DFT results

Nb2LiO4H [R-3m]; HSE06; calculated least direct gap: 2.34 eV